Simulation summary

Task: estimate the DFT (r2SCAN) result for polar orthorhombic HfO2 (space group Pca2₁) (coherent (nucleation-free) switching through Pbcm, oxygen shifting across the cation planes, (111) film, -1% biaxial strain) (remark: not checked against measurements).
Answer: ferroelectric switching energy barrier 176.3 meV per formula unit and c-axis spontaneous polarization, half the polarization change on switching 68.2 μC/cm²